Computed values

EAM (force field) run on AgCu2Al3 (P2/m, #10) (remark: doubtful: it relaxed to a cell whose proportions differ from the given one's by over 8%) finished: atomic volume = 15.3 Å3/atom
SevenNet-l3i5+D3(BJ) (machine-learned potential) run on half-Heusler ZrPtSn finished: atomic volume = 21.4 Å3/atom